Within r2SCAN+rVV10, the ligand transfer O* + SOBr2 → O-SOBr* + Br*, which hands Br to a top Si atom (originally bonded to 4 O) on amorphous SiO2 bearing 1.4 free OH groups per nm² (1.45 nm² cell) (remark: one patch of a glass that a learned potential made; the site is in a strained three-membered ring; the surface is metastable, as it has a lower form) is found to have a zero-point correction to the activation barrier (from the adsorbed state) of -0.02 eV, a zero-point correction to the transition-state energy (relative to the separated reactants) of 0.02 eV, a zero-point correction to the adsorption energy before reaction of 0.04 eV and a zero-point correction to the reaction energy (from the separated reactants to the product) of 0.03 eV.